| formula | space group | system | theory | remark | luminescence peak if a centre of charge +1 captures an electron radiatively [eV] |
|---|---|---|---|---|---|
| ordered In0.25Al0.75P | P-43m, No. 215 | Bi at the Al position, atomically ordered alloy | r2SCAN with HSE06 band edges | such peaks were too low in GaN | 1.06 |